Simulation summary

one Se atom on free-standing monolayer H-phase WS2 with the closest cross-face pair of S vacancies (at its landing site) was studied in r²SCAN+rVV10, where its maximum guest harmonic frequency in the rigid-sheet approximation equals 236 cm-1, its 2nd highest guest harmonic frequency in the rigid-sheet approximation equals 205 cm-1 and its harmonic frequency of the adsorbate's 3rd highest mode (substrate held fixed) equals 200 cm-1.